First-principles data

1. Sc2AlN3 (C2/m): PET-MAD-S 1.6 (machine-learned potential) bulk elastic modulus 208 GPa
2. ordered In0.4Ga0.2Al0.4As (Cm, #8), (010) surface plane, slab thickness = 4.1 Å: DFT-PBEsol electron affinity 3.70 eV